{"formula": "CdZn2O3", "sg": "Cm", "case": "+2% uniaxial strain along [010]", "xc": "GGA-PBEsol", "strain energy [meV per atom]": 1.265, "σ_uniaxial (tensile > 0) [GPa]": 1.655}
{"formula": "BaY2MnO5", "sg": "Immm", "case": "+1.6% uniaxial strain along [100], other dimensions held", "xc": "PET-OMat-S (machine-learned potential)", "strain energy [meV per atom]": 2.474, "σ_uniaxial (tensile > 0) [GPa]": 3.285}
{"formula": "C40 molybdenum disilicide", "case": "+2.4% equibiaxial strain in (0001)", "xc": "PET-OMAD-S (machine-learned potential)", "strain energy [meV per atom]": 16.15, "mean in-plane normal stress in the tension-positive convention [GPa]": 7.718}
{"formula": "GeSi11", "sg": "#8", "case": "+3.6% equibiaxial strain in (001)", "xc": "GFN1-xTB (tight binding)", "strain energy [meV per atom]": 24.55, "mean in-plane normal stress in the tension-positive convention [GPa]": 4.648}
{"formula": "zirconium silicate", "sg": "#186", "case": "+3% equibiaxial strain in (0001)", "xc": "GGA-PBEsol", "strain energy [meV per atom]": 16.25, "mean in-plane normal stress in the tension-positive convention [GPa]": 3.857}
{"formula": "B-phase vanadium dioxide", "case": "-1% [100] uniaxial strain", "xc": "MACE-MPA-0 (machine-learned potential)", "strain energy [meV per atom]": 0.566, "σ_uniaxial (tensile > 0) [GPa]": -1.522}
{"formula": "zinc metasilicate", "sg": "#12", "case": "-2.4% equibiaxial strain in (010)", "xc": "GGA-PBE", "remark": "doubtful", "strain energy [meV per atom]": 14.41}
{"formula": "AsInS4", "case": "two-dimensional crystal, +4% equibiaxial in-plane strain", "xc": "revPBE", "strain energy [meV per atom]": 26.59, "mean normal membrane stress (tension positive) [N/m]": 2.473}
{"formula": "Al3GaIn2N6", "sg": "#8", "case": "+1.5% shear deformation between [100] and [010]", "xc": "GGA-PBEsol", "strain energy [meV per atom]": 0.687, "shear stress [GPa]": 1.211}
{"formula": "strontium aluminum tantalate", "sg": "#12", "case": "uniaxially strained by +3% along [010], zero transverse strain", "xc": "GGA-PBEsol", "strain energy [meV per atom]": 10.01, "σ_uniaxial (tensile > 0) [GPa]": 9.156}
{"formula": "Cd2HgS2Se", "sg": "#156", "case": "-0.8% equibiaxial strain in (0001)", "xc": "Stillinger-Weber (force field)", "strain energy [meV per atom]": 1.252, "mean in-plane normal stress in the tension-positive convention [GPa]": -0.977}
{"formula": "Mo3N4Nb", "sg": "#12", "case": "+1% equibiaxial strain in (010)", "xc": "PET-MAD-S 1.6 (machine-learned potential)", "strain energy [meV per atom]": 3.534, "mean in-plane normal stress in the tension-positive convention [GPa]": 5.496}
{"formula": "Ca2N2Zn", "sg": "#139", "case": "-1.2% [110] uniaxial strain", "xc": "optB88-vdW", "strain energy [meV per atom]": 1.107, "σ_uniaxial (tensile > 0) [GPa]": -1.835}
{"formula": "Co3PtSi4", "sg": "#146", "case": "+1.2% shear deformation between [0001] and [1-100]", "xc": "MACE-MPA-0 (machine-learned potential)", "strain energy [meV per atom]": 0.392, "shear stress [GPa]": 0.896}
{"formula": "Co2Fe2Mn", "sg": "#69", "case": "+1.5% equibiaxial strain in (001)", "xc": "MEAM (force field)", "remark": "doubtful: it relaxed to a cell whose proportions differ from the given one's by over 8%", "strain energy [meV per atom]": 4.354, "mean in-plane normal stress in the tension-positive convention [GPa]": 3.927}
{"formula": "GaAlN2", "sg": "P3m1", "case": "+2.4% biaxial strain in the (0001) plane", "xc": "PET-OMat-S (machine-learned potential)", "strain energy [meV per atom]": 16.19, "mean in-plane normal stress in the tension-positive convention [GPa]": 9.291}